DFT results

Formula; Case; Method; Remark; Infrared intensity (per cell, field normal to the surface) [km/mol]
Si(100)-(2×1), with one NH2 and one H on each dimer, and every NH2 on the same side of the row; band of the symmetric N-H stretch of NH2 bonded to Si (one mode per cell) at the reacting site after the step N-H* + SiMe3(NMe2) → N-SiMe3* + HNMe2, 1.2 nm² cell; rev-vdW-DF2; "not checked against measurements; the product may have lower forms"; 1.3
a-SiO2 with 4.1 surface OH sites per nm²; "band of the torsion of OH bonded to Si (mixed with the rock of CH3 bonded to N; the higher in wavenumber of 2 such; one mode per cell) at the reacting site after the step O-H* + SiMe3(NMe2) → O-SiMe2(NMe2)* + CH4, 1.5 nm² supercell"; rev-vdW-DF2; "not checked against measurements; one small patch, and a learned potential made the glass; the product may have lower forms"; 1.4